* TlSrBr3 (space group Cmcm, No. 63): hybrid DFT (HSE06) calculated least direct gap 4.69 eV
* PbGeS2 (space group P-1): hybrid DFT (HSE06) calculated least direct gap 1.89 eV
* YGaS2 (space group R-3m, No. 166): DFT (r2SCAN) calculated least direct gap 2.23 eV
* Li2Ce4N4Se3 (space group R-3m, No. 166): hybrid DFT (HSE06) calculated least direct gap 2.03 eV
* ScAlCO (space group R-3m): hybrid DFT (HSE06) calculated least direct gap 2.45 eV, density 3.59 g/cm³, energy above competing phases 12 meV/atom
* Ba2MnO3 (space group C2/c, No. 15): r2SCAN+U calculated least direct gap 2.78 eV
* CaNd8S9F8 (space group I4/mmm): DFT (r2SCAN) (remark: 4f levels left out) calculated least direct gap 1.03 eV
* Li6CaCeN4 (space group P2/m, No. 10): DFT (r2SCAN) calculated least direct gap 1.51 eV
* Be2AlCN (space group P63/mmc): hybrid DFT (HSE06) calculated least direct gap 4.25 eV
* Hg2CdZnS4 (space group Pm, No. 6): r2SCAN+rVV10 calculated least direct gap 0.61 eV
* Rb3TaS4 (space group I-43m): hybrid DFT (HSE06) calculated least direct gap 3.56 eV
* Ca2(O2)Cl2 (space group C2/m, No. 12): hybrid DFT (HSE06) calculated least direct gap 5.76 eV